{"formula": "ordered Cd0.875Zn0.125Te", "sg": "No. 156", "xc": "PET-OMat-S (machine-learned potential)", "lowest optical phonon at the zone centre (negative if imaginary) [cm⁻¹]": 14.81}
{"formula": "rhombohedral LaGaO3", "sg": "R-3c", "xc": "DFT (PBE)", "lowest optical phonon at the zone centre (negative if imaginary) [cm⁻¹]": 15.74}
{"formula": "ordered Ga0.5Al0.5P", "sg": "No. 31", "case": "-3% isotropic strain within the (001) plane", "xc": "DFT (PBEsol)", "lowest optical phonon at the zone centre (negative if imaginary) [cm⁻¹]": 88.03, "mean electronic relative permittivity": 9.373, "long-wavelength refractive index (mean over directions)": 3.062}
{"formula": "ordered Ge0.5Sn1.5C3", "sg": "No. 8", "xc": "PET-MAD-S 1.6 (machine-learned potential)", "lowest optical phonon at the zone centre (negative if imaginary) [cm⁻¹]": -51.47}
{"formula": "tetragonal platinum monoxide", "xc": "PET-MAD-S 1.6+D3(BJ) (machine-learned potential)", "lowest optical phonon at the zone centre (negative if imaginary) [cm⁻¹]": 148.8}
{"formula": "C6 Hf1 Ta5", "sg": "No. 164", "xc": "PET-OMAD-S (machine-learned potential)", "lowest optical phonon at the zone centre (negative if imaginary) [cm⁻¹]": 71.55}
{"formula": "wurtzite InN", "sg": "P63mc", "case": "-0.75% biaxial strain in the (11-20) plane", "xc": "DFT (PBE)", "lowest optical phonon at the zone centre (negative if imaginary) [cm⁻¹]": 82.64}
{"formula": "cubic strontium titanium oxide", "sg": "No. 221", "case": "+1.5% isotropic strain within the (001) plane", "xc": "DFT (PBE)", "lowest optical phonon at the zone centre (negative if imaginary) [cm⁻¹]": -209.1, "mean electronic relative permittivity": 6.333, "expt.": "unstrained SrTiO3 (perovskite, Pm-3m): electronic permittivity 5.2"}
{"formula": "F2 In1 N2 Ta1", "sg": "No. 115", "xc": "DFT (PBE)", "lowest optical phonon at the zone centre (negative if imaginary) [cm⁻¹]": -57.32}
{"formula": "Cu2Al3", "sg": "P-3m1", "case": "-1.6% biaxial strain in the (0001) plane", "xc": "r2SCAN meta-GGA", "lowest optical phonon at the zone centre (negative if imaginary) [cm⁻¹]": 143.5}
{"formula": "wurtzite zinc(II) oxide", "sg": "No. 186", "case": "+2% strain applied along the [1-100] axis", "xc": "SevenNet-l3i5 (machine-learned potential)", "lowest optical phonon at the zone centre (negative if imaginary) [cm⁻¹]": 90.91}
{"formula": "LiGaO2 (lithium gallium oxide)", "sg": "No. 156", "xc": "DFT (PBE)", "lowest optical phonon at the zone centre (negative if imaginary) [cm⁻¹]": 128.6}
{"formula": "Ca2 O6 Te1 Zr1", "sg": "No. 12", "xc": "SevenNet-l3i5 (machine-learned potential)", "lowest optical phonon at the zone centre (negative if imaginary) [cm⁻¹]": -233.9}
{"formula": "Ag1 Mg1 Zn2", "sg": "No. 225", "case": "under an applied pressure of 8 GPa", "xc": "DFT (PBEsol)", "lowest optical phonon at the zone centre (negative if imaginary) [cm⁻¹]": 144.7}
{"formula": "β-moly disilicide", "xc": "DFT (PBE)", "lowest optical phonon at the zone centre (negative if imaginary) [cm⁻¹]": 190.7}
{"formula": "Ga2 Se2 Te1", "sg": "No. 160", "xc": "optB88-vdW", "lowest optical phonon at the zone centre (negative if imaginary) [cm⁻¹]": -59.95}
{"formula": "C3 N1 Ti4", "sg": "No. 221", "case": "+3% strain applied along the [001] axis", "xc": "DFT (PBEsol)", "lowest optical phonon at the zone centre (negative if imaginary) [cm⁻¹]": 260.6}
{"formula": "H2 Sc1 Ta1", "sg": "No. 47", "xc": "PET-OMat-S (machine-learned potential)", "lowest optical phonon at the zone centre (negative if imaginary) [cm⁻¹]": 130.5}
{"formula": "Al1 B2 In1 P4", "sg": "No. 38", "case": "+2% strain applied along the [001] axis", "xc": "PET-MAD-S 1.6+D3(BJ) (machine-learned potential)", "lowest optical phonon at the zone centre (negative if imaginary) [cm⁻¹]": 68.37}
{"formula": "Ge1 In2 O7 Si1", "sg": "No. 8", "xc": "r2SCAN meta-GGA", "lowest optical phonon at the zone centre (negative if imaginary) [cm⁻¹]": 103.6, "mean electronic relative permittivity": 3.392, "long-wavelength refractive index (mean over directions)": 1.842}
{"formula": "Au1 In1 Ni1 Zr2", "sg": "No. 65", "xc": "PET-OMat-S (machine-learned potential)", "lowest optical phonon at the zone centre (negative if imaginary) [cm⁻¹]": 68.82}
{"formula": "delta-titanium dihydride", "sg": "No. 225", "case": "+1.2% strain applied along the [111] axis", "xc": "r2SCAN meta-GGA", "lowest optical phonon at the zone centre (negative if imaginary) [cm⁻¹]": 1065}
{"formula": "B1 In1 N2", "sg": "No. 160", "xc": "PET-OMat-S (machine-learned potential)", "lowest optical phonon at the zone centre (negative if imaginary) [cm⁻¹]": 161.7}
{"formula": "ordered ZnSe0.5Te0.5", "sg": "No. 160", "case": "biaxially strained by -3% in the (0001) plane, cell otherwise fixed", "xc": "Stillinger-Weber (force field)", "lowest optical phonon at the zone centre (negative if imaginary) [cm⁻¹]": 76.32}